First-principles data

C₅H₄Br₂CuN (P2₁/c, #14) was studied in r²SCAN+rVV10, where its C 2p PDOS per atom integrated over occupied states equals 2.4, its centre of gravity of the occupied C 2p states with respect to the top of the valence band equals -6.24 eV, its Br 4p PDOS per atom integrated over occupied states equals 5.2 and its centre of gravity of the occupied Br 4p states with respect to the top of the valence band equals -3.84 eV. Ga₁₂PtY₄ (Im3̄m, #229) was studied in r²SCAN, where its Ga 4p PDOS per atom integrated over occupied states equals 2.0 and its mean energy of the filled gallium 4p states measured from the Fermi level equals -3.53 eV. Ta₃Bi₇O₁₈ (C2/m, #12) was studied in r²SCAN, where its O 2p PDOS per atom integrated over occupied states equals 5.0 and its centre of gravity of the occupied O 2p states with respect to the top of the valence band equals -2.91 eV. Within r²SCAN, In₆ZnK (P4/mmm, #123) is found to have an In 5p PDOS per atom integrated over occupied states of 2.1 and a mean energy of the filled indium 5p states measured from the Fermi level of -3.02 eV. Au₃Sr₂Ba₂ (I2₁3, #199) was studied in r²SCAN, where its Ba 5p PDOS per atom integrated over occupied states equals 6.0, its mean energy of the filled barium 5p states measured from the Fermi level equals -14.39 eV, its Au 5d PDOS per atom integrated over occupied states equals 9.9 and its mean energy of the filled gold 5d states measured from the Fermi level equals -4.71 eV. Within r²SCAN+rVV10, Co₃NiSe₈ (C2/m, #12) is found to have a Ni 3d PDOS per atom integrated over occupied states of 8.6, a mean energy of the filled nickel 3d states measured from the Fermi level of -2.64 eV, a Co 3d PDOS per atom integrated over occupied states of 7.7, a mean energy of the filled cobalt 3d states measured from the Fermi level of -1.71 eV, a Se 4p PDOS per atom integrated over occupied states of 4.3 and a mean energy of the filled selenium 4p states measured from the Fermi level of -3.48 eV. NiVAs (P6̄2m, #189) was studied in r²SCAN, where its V 3d PDOS per atom integrated over occupied states equals 4.0, its mean energy of the filled vanadium 3d states measured from the Fermi level equals -2.00 eV, its Ni 3d PDOS per atom integrated over occupied states equals 8.9, its mean energy of the filled nickel 3d states measured from the Fermi level equals -2.47 eV, its As 4s PDOS per atom integrated over occupied states equals 1.6 and its mean energy of the filled arsenic 4s states measured from the Fermi level equals -12.86 eV. La2Rh3ZnGe4 (P-4m2) was studied in r²SCAN, where its La 5d PDOS per atom integrated over occupied states equals 2.2, its mean energy of the filled lanthanum 5d states measured from the Fermi level equals -2.54 eV, its La 4f PDOS per atom integrated over occupied states equals 0.2, its mean energy of the filled lanthanum 4f states measured from the Fermi level equals -1.72 eV, its Rh 4d PDOS per atom integrated over occupied states equals 8.4 and its mean energy of the filled rhodium 4d states measured from the Fermi level equals -2.52 eV.